We ran transition-state theory on ωB97M-V//r2SCAN+rVV10 on the reaction [C2F3O2]* + HfCl4 → Cl* + [C2F3O2]HfCl3 at a full inhibitor layer of CF3COOH (bound by CF3COOH + OH* → C2O2F3* + H2O; 3.4 per nm²), less one molecule per cell, on a-SiO₂ with a surface OH coverage of 4.1 per nm² (1.45 nm² slab cell, gas phase at 10 Pa) (remark: not checked against measurements; one patch of a glass that a learned potential made; the slab has a lower form; with estimated vibrations) and found that its log10 of the net rate per site in s⁻¹, ignoring competing reactions (150 °C) is -4.7, its log10 of the net rate per site in s⁻¹, ignoring competing reactions (250 °C) is -3.9 and its log10 of the net rate per site in s⁻¹, ignoring competing reactions (350 °C) is -3.4.
When the band of the umbrella of SiH3 bonded to Si (2 modes per cell) at the reacting site after the step Si2H6(g) → SiH3* + SiH3* (at the two atoms of one dimer (bare Si and bare Si)) on Si₀.₂₅Ge₀.₇₅(001)-(2×1) with all other surface sites capped by H (lateral cell size 2.5 nm²) is calculated with DFT (PBEsol) (remark: not checked against measurements; the product may have lower forms), the infrared intensity (per cell, field normal to the surface) is 170 km/mol.
We ran DFT (r2SCAN) on an O vacancy with added H near the interface of amorphous Al2O3 on amorphous InGaZn4O7 (0.4 Å into the amorphous Al2O3 from interface 2) (remark: one site in one model; the passivant doesn't stay bonded at the defect; this method missed its lab check) and found that its O-H bond length (charge state +3) is 0.972 Å, its harmonic O-H stretch wavenumber (charge state +3) is 3625 cm-1, its anharmonic O-H stretch wavenumber (charge state +3) is 3430 cm-1, its harmonic O-D stretch wavenumber (charge state +3) is 2639 cm-1 and its anharmonic O-D stretch wavenumber (charge state +3) is 2535 cm-1.
We ran ωB97M-V//ωB97X-D3(BJ) on gaseous SnMe2(SiH3) (name: dimethyl(silyl)tin) and found that its Sn 5p share of the orbital emptied by vertical ionization is 66 %, its Sn 5s share of the orbital emptied by vertical ionization is 11 %, its H 1s share of the orbital emptied by vertical ionization is 8 %, its C 2p share of the orbital emptied by vertical ionization is 6 %, its Si 3p share of the orbital emptied by vertical ionization is 4 % and its root-mean-square radius of the orbital emptied by vertical ionization is 2.0 Å.
When an O atom (neighbours Zn at 1.94 Å (which has 4 O), Zn at 1.94 Å (4 O), Zn at 2.02 Å (4 O), In at 2.22 Å (4 O); 2.97 Å from the defect) at an O vacancy (charge +1; the missing O was bonded to 1 In and 3 Zn; nearest metals In at 1.8 Å, Zn at 2.2 Å, Zn at 2.4 Å, Zn at 2.5 Å and Ga at 3.5 Å) in a-InGaZnO₄ (cooling rate 270 K/ps) is calculated with LAK on r2SCAN geometries (remark: a learned potential made the glass; it may ionize in a larger cell; this form is never the stable one in HSE06), the net s spin on the atom (in its PAW sphere) is 0.010 electrons and the net p spin on the atom (in its PAW sphere) is 0.087 electrons.
We ran DFT (r2SCAN) on an isolated [110] wire in vacuum, 0.57 nm in diameter, of RuAl (Pm3̄m, cubic) (longitudinal transport at 300 K, one 8-atom Al₄Ru₄ unit per period) (remark: not checked against measurements; magnetic here, unlike the bulk, perhaps spuriously; functionals differ widely on its moments; its moments gain little, and may vanish with more k-points) and found that its ballistic conductance (Fermi level shifted by -0.2 eV) is 2.10 G₀, its ballistic conductance (Fermi level shifted by -0.1 eV) is 1.90 G₀, its ballistic conductance (Fermi level shifted by +0.1 eV) is 3.24 G₀ and its ballistic conductance (Fermi level shifted by +0.2 eV) is 3.81 G₀.
We ran r2SCAN on r2SCAN+rVV10 geometries on a surface Ru atom (bonded to O and 9 Ru, and to Pt of the adsorbate; 1.1 Å below the adsorbate-free surface's top heavy atom; one of 2 alike) beside the adsorbed product of the step Pt(MeCp)Me3 → Pt(MeCp)Me2* + Me* on Ru(0001)-p(2×2)-O (θ = 1/4, hcp sites) (surface concentration Γ = 0.99 nm⁻²) (remark: the product may have lower forms) and found that its Bader charge of Ru (ground state) is 0.27 e and its Bader charge of Ru (with the core hole, counting its charge) is -0.06 e.
We ran transition-state theory on r2SCAN+rVV10 on RuO4 adsorbed on a full inhibitor layer of pyrrole (bound by pyrrole → C4H4N* + ½ H2; 4.0 per nm²) on bare Cu(111) (1.48 nm² cell, gas at 10 Pa) (remark: not checked against measurements; with estimated vibrations) and found that its log10 of the equilibrium fractional coverage by the intact molecule, ignoring reactions (250 °C) is 0.0.
We ran RPBE on rescaled r2SCAN geometries on H bound to the Ta vacancy in TaC (Fm3̄m, cubic) (H coordination: 1 C, incl. E_f(V_Ta) vs. elemental Ta, H source: H₂ gas) (remark: not checked against measurements) and found that its solution energy (without zero-point energy) is 3.80 eV and its solution energy (with zero-point energy from r2SCAN) is 3.92 eV.
We ran DFT (r2SCAN) on Mn-doped tetragonal (P42/nmc) HfO₂ with Mn on 9.38% of cation sites and compensating vacancies on 4.69% of O sites (unstressed, disorder represented by a single Hf₂₉Mn₃O₆₁ quasirandom cell) (remark: the same calculation in r2SCAN+rVV10 missed its lab check; the tetragonal cell is distorted, and is tetragonal only on average) and found that its mean static permittivity (at fixed strain) is 25.6, its lowest principal static permittivity (at fixed strain) is 24.0, its middle principal static permittivity (at fixed strain) is 25.8 and its highest principal static permittivity (at fixed strain) is 27.2.
When La-doped, O-deficient Pca2_1 ZrO₂ with La on 6.25% of cation sites and O vacancies on 1.56% (charge-compensating) plus 3.12% (uncompensated) of the O sites (stress-free, one Zr₃₀La₂O₆₁ SQS, monodomain, 1 = long axis, 3 = polarization direction with fluorite as the nonpolar reference) is calculated with DFT (r2SCAN) (remark: not checked against measurements; the gap is narrow, which makes responses unsure), the piezoelectric constant d33 is -3.0 pm/V, the piezoelectric constant d31 is -2.9 pm/V, the piezoelectric constant d32 is -3.2 pm/V, the piezoelectric constant d15 is -3.6 pm/V, the piezoelectric constant d24 is 7.4 pm/V and the piezoelectric constant d33,f of a clamped film (along c) is -4.97 pm/V.
When SiH adsorbed on Ni/Si-terminated NiSi(111) (simulation cell of 1.16 nm² in the surface plane) is calculated with rev-vdW-DF2 (remark: not checked against measurements; lies above a mixture of thinner and denser layers in rev-vdW-DF2), the mean formation energy per adsorbate (3.5 per nm², against SiH4(g) and H2(g)) is -0.73 eV and the mean formation energy per adsorbate (5.2 per nm², against SiH4(g) and H2(g)) is -0.57 eV.
When rock-salt ZrN (Fm3̄m, cubic) is calculated with RPBE (remark: not checked against measurements), the ballistic conductance per area (across the (001) plane) is 1.04 ×10¹⁵ S/m², the ballistic conductance per area (across the (110) plane) is 1.12 ×10¹⁵ S/m², the ballistic conductance per area (across the (111) plane) is 1.15 ×10¹⁵ S/m² and the ballistic conductance per area (mean over all planes) is 1.11 ×10¹⁵ S/m².
When N on O's site next to interstitial H in monoclinic HfO2 (P21/c) (on the O site with 3 Hf neighbours at a mean 2.08 Å, net spin 1 μB at charge +3 and 0 μB at charge +2, in a metastable form at charge +2) is calculated with hybrid DFT (HSE06) (remark: one charge is never the lowest (negative U); it has rearranged away from the named sites; the pair isn't bound at some charges; the host also self-traps holes; from an extrapolated curve; such barriers missed their lab check, and real ones can be far lower), the classical capture barrier from the configuration-coordinate curves (hole capture at charge +2) is 0.01 eV.
When Cl substituting for O in β-Ga₂O₃ (lowest formation energy configuration for each q) is calculated with hybrid DFT (HSE06) (remark: not checked against measurements), the change in formation energy at a hydrostatic volume change of -1.5% (charge +1, Fermi level at the valence band top) is 166 meV, the change in formation energy at a hydrostatic volume change of +1.5% (charge +1, Fermi level at the valence band top) is -162 meV, the change in formation energy at -2% biaxial strain in the (001) plane (charge +1, Fermi level at the valence band top) is 224 meV, the change in formation energy at +2% biaxial strain in the (001) plane (charge +1, Fermi level at the valence band top) is -94 meV, the change in formation energy at -1% strain under uniaxial stress along [100] (charge +1, Fermi level at the valence band top) is 5 meV and the change in formation energy at +1% strain under uniaxial stress along [100] (charge +1, Fermi level at the valence band top) is -4 meV.
We ran r2SCAN on r2SCAN+rVV10 geometries on a Br atom (bonded to Ti; one of 4 alike) of gaseous titanium tetrabromide (TiBr4) (isolated molecule) and found that its Bader charge of Br (ground state) is -0.46 e and its Bader charge of Br (with the core hole, counting its charge) is 0.16 e.
We ran r2SCAN+rVV10 on tetragonal (P42/nmc) ZrO2 with Al on 6.25% of the cation sites, Y on 6.25% of the cation sites and compensating vacancies on 3.12% of the O sites (stress-free, one quasi-random Zr28Al2Y2O62 cell) and found that its mean Bader charge of Al is 2.58 e, its mean Bader charge of Zr is 2.69 e, its mean Bader charge of Y is 2.27 e and its mean Bader charge of O is -1.37 e.
We ran PBE0-D3(BJ)//ωB97X-D3(BJ) on the dissociative attachment process e + MoO₂Cl(NH₂) → O + MoOCl(NH₂)⁻ in the gas phase (remark: not checked against measurements) and found that its thermochemical threshold energy at 0 K is 4.89 eV.
We ran hybrid DFT (HSE06) on Ir substituting for Zr in ZrO₂ (P4₂/nmc, tetragonal) (remark: spin-orbit coupling matters here, and is left out; less sure for a partly filled d or f shell; an unsure finite-size correction; the host's gap may be too narrow) and found that its transition level above valence band (+7/+6) is 0.95 eV and its transition level below conduction band (+7/+6) is 4.78 eV.
We ran r2SCAN-D4//ωB97X-D3(BJ) on the gas-phase electron-impact dissociative ionization e + Mg(CF₃)₂ → Mg(CF₃)⁺ + CF₃ + 2e (remark: not checked against measurements) and found that its thermochemical threshold energy at 0 K is 10.01 eV.
When gas-phase negative ion formation via e⁻ + BBrI₂ → BI₂ + Br⁻ is calculated with ωB97M-V//ωB97X-D3(BJ) (remark: not checked against measurements), the thermochemical threshold energy at 0 K is 0.96 eV.
When SiCl₃F* → SiCl₃* + F* on the Si-terminated NiSi₂(111) surface is calculated with harmonic transition-state theory on r2SCAN+rVV10//rev-vdW-DF2 (remark: the same calculation in rev-vdW-DF2 missed its lab check on barriers; only an estimate, as no saddle converged), the log10 of the forward rate constant in s⁻¹ (200 °C) is 2.7, the log10 of the forward rate constant in s⁻¹ (300 °C) is 4.4, the log10 of the forward rate constant in s⁻¹ (400 °C) is 5.5, the log10 of the backward rate constant in s⁻¹ (300 °C, per site at unit coverages) is -3.4 and the log10 of the reaction probability per collision from the gas (300 °C) is -8.5.
We ran binary-encounter-Bethe (BEB) theory on Hartree-Fock orbitals with an ωB97M-V threshold on gaseous GeMe2 (name: dimethylgermanium) (remark: not checked against measurements; a structure keeps a stray imaginary mode) and found that its total electron-impact ionization cross section at 10 eV is 0.521 Å², its total electron-impact ionization cross section at 12 eV is 1.20 Å², its total electron-impact ionization cross section at 15 eV is 2.25 Å², its total electron-impact ionization cross section at 20 eV is 4.64 Å², its total electron-impact ionization cross section at 30 eV is 7.71 Å² and its total electron-impact ionization cross section at 50 eV is 9.83 Å².
We ran unimolecular rate theory on r2SCAN-D4//PBE0-D3(BJ) on gaseous SiBr3I (p = 10 Pa, p(N₂) = 100 Pa) (remark: the same calculation in ωB97M-V missed its lab check on main-group rates) and found that its log10 of an upper bound on the total one-step unimolecular decomposition rate in s⁻¹ (100 °C) is -21.2, its log10 of an upper bound on the total one-step unimolecular decomposition rate in s⁻¹ (200 °C) is -13.7, its log10 of an upper bound on the total one-step unimolecular decomposition rate in s⁻¹ (300 °C) is -9.0, its log10 of an upper bound on the total one-step unimolecular decomposition rate in s⁻¹ (400 °C) is -5.8 and its temperature at which an upper bound on the total one-step unimolecular decomposition rate reaches 0.01 s⁻¹ is 590 °C.
When Pca2₁ ZrO₂ with an uncompensated oxygen-vacancy concentration of 4.69% of the O sublattice (zero stress, Zr₃₂O₆₁ supercell, single domain, axis 1 ∥ long axis, axis 3 ∥ P (fluorite reference)) is calculated with r2SCAN+rVV10, the clamped-ion piezoelectric constant e33 is 0.67 C/m², the internal-strain part of the piezoelectric constant e33 is -2.91 C/m² and the clamped-ion elastic constant C33 is 393 GPa.
We ran RPBE//rev-vdW-DF2 on the conversion of adsorbed CH₃CH(C)NCHCNC(CH₂)CH₂ and adsorbed oxygen into adsorbed CH₃CH(C)NCHCNC(CH)CH₂ and adsorbed OH on Ni(111) (remark: not checked against measurements) and found that its reaction energy (each species adsorbed separately) is 0.77 eV.
When an O atom (neighbours In at 2.16 Å (which has 5 O), In at 2.19 Å (5 O), In at 2.19 Å (3 O), In at 2.29 Å (5 O); 3.61 Å from the defect) at an O vacancy holding one H (charge 0; as H on metal; the missing O was bonded to 3 In; nearest metals In at 2.1 Å, In at 2.5 Å, In at 2.5 Å, In at 3.3 Å and In at 3.6 Å) in amorphous In₂O₃ (a-In₂O₃) is calculated with LAK on r2SCAN geometries (remark: a learned potential made the glass; it may ionize in a larger cell; this form is never the stable one in HSE06), the net s spin on the atom (in its PAW sphere) is 0.006 electrons and the net p spin on the atom (in its PAW sphere) is 0.045 electrons.
We ran r2SCAN ΔSCF on r2SCAN+rVV10 geometries on an N atom (bonded to 2 H and N; donating an H bond to O) of intact adsorbed N2H4 on O-covered Ir(111) (0.25 ML, fcc sites, 2×2) (surface concentration Γ = 0.98 nm⁻²) and found that its core-level N 1s binding energy (from the Fermi level, calibrated to one measured line) is 399.32 eV.
We ran DFT (r2SCAN) on an O atom (bonded to 2 In and 1 Ga; 2.47 Å from the defect) at interstitial H (charge -1; as H on metal; nearest metals Ga at 1.7 Å, In at 1.7 Å, Ga at 2.6 Å, In at 2.9 Å and In at 3.4 Å) in amorphous ternary oxide containing indium and gallium in a mole ratio of 3 to 1 (remark: not checked against measurements; a learned potential made the glass; usually not the lowest form at this charge; includes a lasting rearrangement of the glass; without the cell's charged background, about 0.2 eV higher per unit of positive charge; with the core hole its sign may differ) and found that its initial-state O 1s binding-energy shift (relative to its element's mean in the defect-free film) is 0.10 eV and its initial-state O 1s binding-energy shift (relative to the same atom without the defect) is -0.24 eV.
When BHOC(CF₃)(CHC(CF₃)(O))(ads) → BOC(CF₃)(CHC(CF₃)(O))(ads) + H(ads) on Rh(111) is calculated with harmonic transition-state theory on RPBE//rev-vdW-DF2, the log10 of the backward rate constant in s⁻¹ (300 °C, per site at unit coverages) is 12.2.
When gaseous MoH2Cl3⁻ (triplet, anion of: trichlorodihydridomolybdenum) is calculated with PBE0-D3(BJ)//ωB97X-D3(BJ) (remark: the singlet is spin-contaminated, so the true gap may differ much), the electronic energy of the singlet relative to the triplet is 0.31 eV.
When a Ga atom (bonded to 5 O; 2.41 Å from the defect) at interstitial H (charge -1; as a hydroxyl; nearest metals Ga at 2.4 Å, Ga at 2.4 Å, Zn at 2.9 Å, Ga at 2.9 Å and Ga at 3.3 Å) in amorphous ternary oxide containing gallium and zinc in a mole ratio of 5 to 1 is calculated with LAK on r2SCAN geometries (remark: such values missed their lab check; a learned potential made the glass; metals trap two of the electrons, and in HSE06 such forms are almost never as stable as charge +1), the quadrupole coupling C_Q of ⁷¹Ga is 17.5 MHz.